Q: What does LDA give for a two-dimensional structure of Zr2VTe6 (remark: doubtful)?
A: The electron work function is 5.03 eV.

Task: estimate the rev-vdW-DF2 result for a slab cut parallel to the (110) plane of SrCaAuAg (t ≈ 8 Å, outermost Ag atoms replaced with Hg).
Answer: electron work function 3.05 eV

Q: What does mBEEF give for the (11-20) surface of BaLa2Co [P-3m1] (8.1 Å film)?
A: The electron work function is 2.57 eV.

Task: estimate the GGA-PBEsol result for the (001) face of Pt6Cu5Sb [Immm] (5.9 Å thin film).
Answer: electron work function 5.26 eV